Computed values

Crystal & Symmetry & Case & Theory & Mean outward shift of the defect site's first shell of neighbours [Å] & Largest shift of a host atom [Å] \\
\hline
Sn2Ge2SSe3 & Pm & neutral Se vacancy (site 3 of 6), 32-atom cell & r²SCAN+rVV10 & -0.370 & 0.579 \\
ilmenite-type sodium metaniobate & - & neutral V$_\text{Na}$ defect, supercell of 40 atoms & DFT (PBEsol) & 0.065 & 0.161 \\
Al$_{2}$RhLi & Fm$\bar{3}$m & neutral Al$_\text{Rh}$ defect, supercell of 32 atoms & DFT (r2SCAN) & 0.094 & 0.094 \\
ordered Ta$_{0.6}$Nb$_{0.4}$C & R$\bar{3}$m & neutral V$_\text{Ta}$ defect (site 1 of 2), supercell of 40 atoms & DFT (PBE) & 0.042 & 0.102 \\
CrNaSe$_{2}$ & R$\bar{3}$m & neutral V$_\text{Na}$ defect, supercell of 28 atoms & DFT (PBEsol) & -0.002 & 0.078 \\
ordered Ge$_{0.5}$Si$_{0.5}$O$_{2}$ & Cmmm & neutral V$_\text{Ge}$ defect, supercell of 24 atoms & DFT (PBEsol) & 0.067 & 0.126 \\
ordered Cd$_{0.5}$Zn$_{0.5}$S$_{0.5}$Se$_{0.5}$ & Pmm2 & neutral V$_\text{Zn}$ defect, supercell of 32 atoms & DFT (PBE) & -0.048 & 0.168 \\
AlGaCu & F$\bar{4}$3m & neutral Cu$_\text{Ga}$ defect, supercell of 24 atoms & DFT (r2SCAN) & 0.021 & 0.070 \\
GaB$_{6}$As & C2 & neutral V$_\text{B}$ defect (site 12 of 12), supercell of 32 atoms & DFT (r2SCAN) & -0.095 & 0.669 \\
Hg$_{2}$PBr & R3m & neutral Br$_\text{P}$ defect, supercell of 28 atoms & DFT (PBE) & 0.269 & 0.711 \\
tetraaluminium tricarbide & C2/m & neutral V$_\text{C}$ defect (6-fold site), biaxially strained by +1.2% in the (11$\bar{2}$0) plane, cell of 28 atoms & DFT (PBE) & 0.011 & 0.050 \\
Si$_{2}$GeN$_{4}$ & P2$_{1}$/m & neutral Si$_\text{Ge}$ defect, supercell of 42 atoms & DFT (PBEsol) & -0.081 & 0.094 \\
Nb$_{3}$Hf$_{5}$N$_{8}$ & P2/m & neutral V$_\text{Nb}$ defect (site 1 of 2), supercell of 32 atoms & DFT (PBE) & 0.018 & 0.095 \\
Zn2SeTe & Pm & neutral Te vacancy (site 1 of 3), 24-atom cell & DFT (PBEsol) & -0.319 & 0.762 \\
ZrTiN2 & R-3m & neutral Zr vacancy, 32-atom cell & DFT (PBEsol) & 0.058 & 0.090 \\
ordered Al$_{0.75}$Ga$_{0.25}$P & Cm & neutral V$_\text{P}$ defect (site 2 of 4), supercell of 32 atoms & DFT (PBEsol) & -0.159 & 0.330 \\
ZnBaPF & P4/nmm & neutral V$_\text{F}$ defect, supercell of 32 atoms & DFT (PBE) & -0.010 & 0.203 \\
zincblende gallium monoarsenide & - & neutral Ga$_\text{As}$ defect, supercell of 54 atoms & DFT (PBE) & -0.011 & 0.011 \\
In5Al3P2Sb6 & Pm & neutral In-on-Sb antisite (site 4 of 6), 32-atom cell & DFT (PBEsol) & -0.004 & 0.171 \\
Al$_{4}$NiCoRu$_{2}$ & R$\bar{3}$m & neutral Al$_\text{Co}$ defect, supercell of 32 atoms & DFT (PBE) & 0.109 & 0.115 \\
SnZrSe$_{4}$ & P$\bar{3}$m1 & neutral V$_\text{Sn}$ defect, supercell of 24 atoms & PBE+D3(BJ) & -0.265 & 1.498 \\
potassium tetraoxorhenate(VII) & C2/c & neutral V$_\text{O}$ defect, supercell of 24 atoms & DFT (PBEsol) & 0.157 & 0.345 \\
hexagonal Laves phase zirconium dialuminide & - & neutral V$_\text{Al}$ defect (site 1 of 2), supercell of 36 atoms & DFT (r2SCAN) & -0.146 & 0.236 \\
ordered GaSe$_{0.25}$S$_{0.75}$ & P3m1 & neutral V$_\text{Ga}$ defect (site 1 of 4), supercell of 32 atoms & PBE+D3(BJ) & -0.632 & 1.816 \\